Crystal & System & Functional & Remark & Quadrupole coupling C_Q of ⁶⁷Zn [MHz] & Field-gradient asymmetry η \\
\hline
low-density a-InGaZnO4 (ρ = 5.24 g/cm³) & Zn atom (bonded to 4 O at 1.92 to 2.14 Å), pristine, quenched model 2 & r2SCAN meta-GGA & such values missed their lab check; a learned potential made the glass; the sign means little, as η is near 1 & 24.2 & 0.99 \\